Within PBEsol+SOC, the (0001) facet of MnIr2Al4 in R-3m, #166 (6.7 Å thin film) (remark: doubtful: it includes the strain energy of another functional's geometry) is found to have a specific surface energy of 1.84 J m⁻².
The (001) facet of Ta4In in I4/m, #87 (3.5 Å thin film) was studied in DFT-r2SCAN, where its specific surface energy equals 2.27 J m⁻².
The (110) facet of niobium diphosphide in C2/m, #12 (6.0 Å thin film) was studied in DFT-PBEsol, where its specific surface energy equals 1.74 J m⁻².
Within r2SCAN+rVV10, the (001) facet of pseudo-scheelite CsO4I (7.2 Å thin film) is found to have a specific surface energy of 0.20 J m⁻².
Within HISS, the (010) facet of K2HOBr in P2_1/m, #11 (8.4 Å thin film) (remark: doubtful: it includes the strain energy of another functional's geometry) is found to have a specific surface energy of 0.25 J m⁻².
The (100) surface of Ti6CoCu in I4/mmm (4.2 Å film) was studied in EAM (force field), where its specific surface energy equals 1.51 J m⁻².
Within HISS, the (11-20) facet of Co2PdNi in P-6m2, #187 (5.1 Å thin film) (remark: doubtful: it includes the strain energy of another functional's geometry) is found to have a specific surface energy of 1.18 J m⁻².
The (110) surface of Rb2Te5 in C2/m (13.5 Å film) was studied in DFT-PBEsol, where its specific surface energy equals 0.15 J m⁻².
The (100) facet of BaCuSi in P4/nmm, #129 (4.2 Å thin film) was studied in DFT-r2SCAN, where its specific surface energy equals 0.76 J m⁻².
Within DFT-r2SCAN, the (100) facet of SrAgIn2Sn in I4mm, #107 (4.6 Å thin film) is found to have a specific surface energy of 0.67 J m⁻².
The (10-11) facet of SrMg2P2O8 in P-3, #147 (3.9 Å thin film) was studied in DFT-HSE06, where its specific surface energy equals 0.55 J m⁻².
The (10-10) surface of CaAgBi in P63mc (4.2 Å film) was studied in DFT-r2SCAN, where its specific surface energy equals 0.73 J m⁻².
The (110) surface of CaLaYAg in P4mm (5.1 Å film) was studied in optB88-vdW (remark: doubtful: it includes the strain energy of another functional's geometry), where its specific surface energy equals 0.80 J m⁻².
Within DFT-r2SCAN, the (10-10) facet of Ti2RuAl3 in P6_3/mmc, #194 (4.4 Å thin film) is found to have a specific surface energy of 1.72 J m⁻².
Within DFT-PBEsol, the (10-10) facet of FeAl6Ge2 in P-62m, #189 (11.7 Å thin film) is found to have a specific surface energy of 0.89 J m⁻².
Within DFT-r2SCAN, the (100) facet of nickel disulfide in Pnnm, #58 (18.1 Å thin film) is found to have a specific surface energy of 0.63 J m⁻².
Within DFT-r2SCAN, the (010) facet of SrGaP in Pnma, #62 (9.1 Å thin film) is found to have a specific surface energy of 0.86 J m⁻².
The (11-20) facet of YAuSi in P-6m2, #187 (8.5 Å thin film) was studied in DFT-HSE06 (remark: doubtful: it includes the strain energy of another functional's geometry), where its specific surface energy equals 1.48 J m⁻².
Within r2SCAN+D3(BJ)-ATM, the (10-10) facet of Mg3Ir2CuIn3 in P-62m, #189 (19.8 Å thin film) is found to have a specific surface energy of 1.53 J m⁻².
Within DFT-HSE06, the (100) facet of BaIr2Sn2 in P4/nmm, #129 (6.8 Å thin film) (remark: doubtful: it includes the strain energy of another functional's geometry) is found to have a specific surface energy of 0.90 J m⁻².
The (001) facet of TaNiGe in Pnma, #62 (3.6 Å thin film) was studied in HSEsol (remark: doubtful: it includes the strain energy of another functional's geometry), where its specific surface energy equals 2.56 J m⁻².
The (11-20) facet of Cu2Al3 in P-3m1, #164 (8.2 Å thin film) was studied in DFT (LDA) (remark: doubtful: it includes the strain energy of another functional's geometry), where its specific surface energy equals 1.21 J m⁻².
The (100) facet of K2PdTe2 in Immm, #71 (8.0 Å thin film) was studied in PET-OMat-S (machine-learned potential), where its specific surface energy equals 0.51 J m⁻².
Within r2SCAN+D3(BJ)-ATM, the (100) surface of Sc5SiTe4 in I4/m (4.5 Å film) (remark: doubtful: it includes the strain energy of another functional's geometry) is found to have a specific surface energy of 0.95 J m⁻².
Within PET-OMAD-S (machine-learned potential), the (010) facet of InAlSe2 in Cc, #9 (4.3 Å thin film) is found to have a specific surface energy of 0.37 J m⁻².
The (100) facet of Ta3WMo2 in Cmmm, #65 (6.9 Å thin film) was studied in DFT-PBEsol, where its specific surface energy equals 3.01 J m⁻².
The (101) facet of BaCaPb in P4/nmm, #129 (13.3 Å thin film) was studied in SevenNet-0 (machine-learned potential), where its specific surface energy equals 0.51 J m⁻².
The (001) surface of Ti8In in I4/mmm (7.8 Å film) was studied in HISS (remark: doubtful: it includes the strain energy of another functional's geometry), where its specific surface energy equals 1.93 J m⁻².
Within DFT-HSE06, the (100) facet of Ti2TaNbN4 in I4/mmm, #139 (6.5 Å thin film) (remark: doubtful: it includes the strain energy of another functional's geometry) is found to have a specific surface energy of 1.40 J m⁻².
Within SevenNet-0 (machine-learned potential), the (010) facet of Ba2RuO2Se2 in C2/m, #12 (10.0 Å thin film) is found to have a specific surface energy of 0.41 J m⁻².
Within optB88-vdW, the (110) facet of MgScCu2 in Fm-3m, #225 (6.7 Å thin film) (remark: doubtful: it includes the strain energy of another functional's geometry) is found to have a specific surface energy of 1.52 J m⁻².
Within HSEsol, the (11-20) facet of SrZn2 in P6_3/mmc, #194 (8.7 Å thin film) (remark: doubtful: it includes the strain energy of another functional's geometry) is found to have a specific surface energy of 0.75 J m⁻².